MgCo2Be8Si (space group P-4m2), double counting: fixed, bands: r2scan, kelvin: 600
functional: r²SCAN+DMFT at 600 K with a fixed double counting, paramagnetic
paramagnetic DMFT band gap: 0.0 eV
DFT+DMFT mass enhancement factor: 1.13

B2 Mn3 N1 (space group Cmmm), double counting: fixed, bands: pbesol, kelvin: 600
functional: PBEsol+DMFT at 600 K with a fixed double counting, paramagnetic
paramagnetic DMFT band gap: 0.0 eV
long-time local moment from DMFT: 2.99 μB
maximum DMFT instantaneous local moment √⟨m_z²⟩: 3.32 μB

Cr2GaN (space group P63/mmc), j: 0.62, double counting: fixed, bands: r2scan, kelvin: 600
functional: r²SCAN+DMFT at 600 K with J = 0.62 eV and a fixed double counting, paramagnetic
paramagnetic DMFT band gap: 0.0 eV
maximum persistent local magnetic moment along one axis in the paramagnetic state (DMFT): 1.38 μB
maximum DMFT instantaneous local moment √⟨m_z²⟩: 2.35 μB

Fe8 Sc4 V2 Zr1 (space group I41/a), double counting: fixed, bands: pbesol, kelvin: 600
functional: PBEsol+DMFT at 600 K with a fixed double counting, paramagnetic
paramagnetic DMFT band gap: 0.0 eV
DFT+DMFT mass enhancement factor: 1.92
γ per formula unit (DMFT): 112.8 mJ/(mol K²)
maximum persistent local magnetic moment along one axis in the paramagnetic state (DMFT): 0.89 μB
maximum DMFT instantaneous local moment √⟨m_z²⟩: 2.03 μB